Computed values

Cd3Hg2S4Te in Imm2 by DFT (r2SCAN) (remark: doubtful: the gap is so narrow that the bands may be inverted) → hole eff. mass (directional harmonic avg.) 0.155 m_e